crystal & symmetry & system & functional & remark & result \\
\hline
the gas-phase reaction NFCl2 → NFCl + Cl & - & - & PBE0-D3(BJ) & not checked against measurements & BDE_298 141.5 kJ/mol; reaction entropy ΔSr (298 K, 1 bar) 138 J/(mol K) \\
non-crystalline In-Zn oxide of metal composition In:Zn = 5:1 & - & O atom (bonded to 3 In at 2.11 to 2.18 Å), sample 1, generated by quenching, no defect introduced & HSE06 on r²SCAN geometries & such values missed their lab check; a learned potential made the glass & ¹⁷O quadrupole coupling C_Q (eQV_zz/h) 4.57 MHz \\
H-terminated AlN(0001) apart from the reaction site & - & reaction Cl* → Cl(g) (desorption of a radical) at a surface Al atom, 0.75 ML H coverage, H on an adjacent Al, 1.00 nm² surface cell & ωB97M-V//r²SCAN+rVV10 & not checked against measurements & energy cost of desorption 5.56 eV \\
the aqueous cleavage of the Si-N bond of Si(NH2)2F-NHSiH3 (a cluster model of silicon nitride) by NH3 & - & 3 further explicit waters, etchant at 1 mol/L, associative path & ωB97M-V/SMD//B3LYP-D4 & this method missed its lab check; the vibrations don't confirm a saddle & electronic energy of TS1 (Si–O bond formation and H transfer) relative to the separated reactants -13.7 kJ/mol \\
YPd2Ga & Pnma & r2SCAN structure, axes c < b < a & HSE06 + Boltzmann transport with a constant mean free path & the same calculation in r2SCAN missed its lab check & ordinary RH at 295 K (H ∥ a, low-field limit, negative if electron-like) 1.49 ×10⁻¹⁰ m³/C; 295 K ordinary Hall coeff. (low field, B along b, − for electrons, + for holes) 2.77 ×10⁻¹⁰ m³/C; ordinary weak-field Hall coefficient at 295 K with the field along the c axis (negative for electron-like carriers) 3.63 ×10⁻¹⁰ m³/C; directional mean of the ordinary Hall coefficient for ωcτ ≪ 1 at 295 K (RH < 0 for electrons) 2.63 ×10⁻¹⁰ m³/C \\
amorphous indium gallium zinc oxide with an atomic ratio of In:Ga:Zn = 1:4:1 & - & Ga atom (bonded to 6 O; to 5 O without the defect; 3.87 Å from the defect) at an O vacancy holding one H (charge -1; as H on metal; the missing O was bonded to 1 In and 2 Ga; nearest metals Ga at 1.7 Å, In at 1.8 Å, Ga at 2.3 Å, Ga at 3.2 Å and Ga at 3.3 Å) & DFT (r2SCAN) & not checked against measurements; a learned potential made the glass; metals trap two of the electrons, and in HSE06 such forms are almost never as stable as charge +1; without the cell's charged background, about 0.2 eV higher per unit of positive charge; with the core hole its sign may differ & Ga 1s binding energy shift without final-state effects, relative to the Ga average in the defect-free film 0.02 eV; initial-state Ga 1s core-level binding energy shift relative to the same atom in the defect-free structure 0.17 eV \\
the reaction SiOC(CF3)(CHC(CF3)(O))* → hfac* + Si* on Ru(0001) & - & hfac: hexafluoroacetylacetonate & RPBE//rev-vdW-DF2 & not checked against measurements & reaction energy for separately adsorbed reactants and products 0.01 eV \\
zinc-blende BAs & - & Cu substituting for B, defect charge of -2 & DFT (PBEsol) & - & d_Cu–As (4 nearest As) 2.20 angstrom; Cu–As stretching force constant for the 4 nearest As neighbors 10.4 eV/Å² \\